[r2SCAN+U] monoclinic AgCuF₄ (No. 15): nearest-neighbour Cu–F distance = 1.91 Å, nearest-neighbour Ag–F distance = 2.15 Å